| Compound | Symmetry | Method | Remark | Electron band mass [m₀] |
|---|---|---|---|---|
| RbNa2TeH | P4/mmm, tetragonal | mBJ | - | 0.52 |
| YAl3Si2O10 | Pnn2, orthorhombic | r²SCAN | - | 0.45 |
| NaAg2ScCl6 | R-3, rhombohedral | LDA | - | 1.94 |
| ordered Rb0.5K0.5AgTe | P-3m1, trigonal | r²SCAN | - | 0.11 |
| InGaAlP3 | Imm2 | LMBJ | doubtful | 0.42 |
| Mg2BeHgS4 | R3m | PBEsol | - | 0.25 |
| IrBiS | Pca21, orthorhombic | PBEsol | - | 0.87 |
| Cu2InScSe3S | P1, triclinic | PBEsol | - | 0.24 |
| Cs3Sc2AlSb3H3 | R3 | PBEsol | - | 1.06 |
| SrPdBr6 | R-3 | N12 | - | 1.83 |
| LuAlTa2O8 | Imm2, orthorhombic | MS1 | - | 0.94 |
| MgGa2Se2Te2 | C2, monoclinic | BEEF-vdW | - | 0.17 |
| Na2ScSbTe4 | P2/m, monoclinic | MS-B86bl | - | 0.19 |
| LaSb2O4Br | P4/mmm, tetragonal | r²SCAN+D3(BJ) | - | 0.27 |
| InGa3S4Te2 | Cm | optPBE-vdW | - | 0.23 |
| Be2SeS | Cmmm | r²SCAN | - | 0.46 |
| CaInAlCl6 | P312, trigonal | optPBE-vdW | - | 0.84 |
| Ba3Sc4O9 | R-3, rhombohedral | GAM | doubtful | 0.98 |
| FrTl2TaO4 | I-42m, tetragonal | HISS | - | 0.42 |
| GaAl4BAs6 | Cm, monoclinic | LDA | - | 0.12 |
| CaTiSnO5 | C2/c, monoclinic | r²SCAN+D3(BJ)-ATM | - | 0.57 |
| Ba2FeH6 | Fm-3m, cubic | MS-B86bl | doubtful | 1.31 |
| Ca2TiGeO6 | Fm-3m, cubic | HSE06 | - | 1.36 |
| AgBO2 | I-42d | HSE06 | - | 0.48 |
| ZnIn3PTe3Se | P1 | r²SCAN | - | 0.12 |
| Cu2SiSeTe2 | Cmc21 | r²SCAN | - | 0.44 |
| B2CTe | I-42d, tetragonal | HLE16 | - | 0.30 |
| half-Heusler TiPdGe | - | PBEsol | - | 1.13 |
| Sc3SbGa4O12 | P2, monoclinic | PBEsol | - | 0.83 |
| LiFeF6 | P312, trigonal | r²SCAN | doubtful | 5.22 |
| ordered Cd0.5Mg0.5S0.5Se0.5 | Cm, monoclinic | r²SCAN | - | 0.20 |
| NaLi2AgI4 | I-42m | AK13 | doubtful | 2.47 |